Task: estimate the r2SCAN+rVV10 result for S₁₄Sb₁₀Se₄₀Si₃₆ glass (remark: a learned potential made the glass).
Answer: mass density 3.319 g/cm³, modulus of elasticity in tension 23.0 GPa, average coordination number 2.83, average bond distance 2.340 Å and formation energy per atom -0.322 eV per atom

Task: estimate the r2SCAN+rVV10 result for Ti₀.₃₇Zr₀.₃Hf₀.₂₇Ta₀.₀₆O₂.₀₃ glass (remark: a learned potential made the glass).
Answer: mass density 6.286 g/cm³, modulus of elasticity in tension 134 GPa, mean coordination of the cations 6.18, average bond distance 2.056 Å and formation energy per atom -3.50 eV per atom